DFT results

| crystal | case | functional | remark | maximum total electron-impact ionization cross section [Å²] | electron energy at the peak of the ionisation cross section [eV] |
|---|---|---|---|---|---|
| gaseous ZrF4(OH2) | name: aquatetrafluorozirconium | binary-encounter-Bethe (BEB) theory on Hartree-Fock orbitals with an ωB97M-V threshold | not checked against measurements; its ionization threshold is unsure; Hartree-Fock's electronic state may differ from DFT's | 9.05 | 118 |